{"compound": "Zn3MgSe4", "space_group": "P-43m, #215", "system": "point defect Rh(Mg), ordered phase of the alloy", "method": "HSE06", "emission width at 300 K (hole capture at charge -1) [eV]": 0.33}
{"compound": "AlGa3P4", "space_group": "P-43m, #215", "system": "Al-site vanadium, ordered phase of the alloy", "method": "HSE06", "remark": "this method missed its lab check on levels", "emission width at 300 K (hole capture at charge -1) [eV]": 0.24}
{"compound": "Al8SbAs7", "space_group": "F-43m, #216", "system": "point defect Ta(i), ordered phase of the alloy", "method": "HSE06", "remark": "a lower state may be missing; this method missed its lab check on levels", "emission width at 300 K (hole capture at charge +1) [eV]": 0.23}
{"compound": "sinoite (disilicon dinitride oxide)", "system": "point defect Cr(Si)", "method": "HSE06", "remark": "this method missed its lab check on levels", "emission width at 300 K (electron capture at charge 0) [eV]": 0.86}
{"compound": "Al2SbAs", "space_group": "P-4m2, #115", "system": "point defect Cr(i), ordered phase of the alloy", "method": "DD-RSH-CAM", "remark": "a lower state may be missing; a charge may not be stable; this method missed its lab check on levels", "emission width at 300 K (electron capture at charge +2) [eV]": 0.22}
{"compound": "Al3InAs4", "space_group": "P-43m, #215", "system": "point defect Mo(Al), ordered phase of the alloy", "method": "HSE06", "emission width at 300 K (electron capture at charge +1) [eV]": 0.25}
{"compound": "MgAl2O4 spinel", "space_group": "Fd-3m", "system": "vanadium (V, which isn't a vacancy) on Mg's site", "method": "DD-RSH-CAM", "remark": "this method missed its lab check on levels", "emission width at 300 K (hole capture at charge 0) [eV]": 0.88}
{"compound": "Mg3CdTe4", "space_group": "P-43m", "system": "Rh on Cd's site, an ordered alloy", "method": "DD-RSH-CAM", "emission width at 300 K (hole capture at charge -1) [eV]": 0.31}
{"compound": "rhombohedral barium titanium oxide", "space_group": "R3m, #160", "system": "point defect Pt(i)", "method": "DD-RSH-CAM", "remark": "a lower state may be missing; this method missed its lab check on levels", "emission width at 300 K (electron capture at charge +3) [eV]": 0.67}
{"compound": "Al7BN8", "space_group": "Cm, #8", "system": "point defect Si(i), ordered phase of the alloy", "method": "DD-RSH-CAM", "remark": "a lower state may be missing; not converged with the cell's size; this method missed its lab check on levels", "emission width at 300 K (hole capture at charge +1) [eV]": 0.77}
{"compound": "silicon carbodiimide nitride (Si2CN4)", "space_group": "Aea2, #41", "system": "point defect Fe(C)", "method": "HSE06", "remark": "this method missed its lab check on levels", "emission width at 300 K (hole capture at charge -1) [eV]": 0.66}
{"compound": "ZnTe", "space_group": "F-43m", "system": "K on Zn's site", "method": "HSE06", "remark": "a charge may not be stable; not checked against measurements", "emission width at 300 K (electron capture at charge 0) [eV]": 0.41}
{"compound": "cristobalite-like germanium(IV) selenide", "space_group": "I-42d, #122", "system": "point defect Mo(i)", "method": "HSE06", "remark": "a lower state may be missing; this method missed its lab check on levels", "emission width at 300 K (electron capture at charge +2) [eV]": 0.23}
{"compound": "AlInP2", "space_group": "P-4m2, #115", "system": "point defect Fe(In)", "method": "HSE06", "remark": "this method missed its lab check on levels", "emission width at 300 K (electron capture at charge 0) [eV]": 0.23}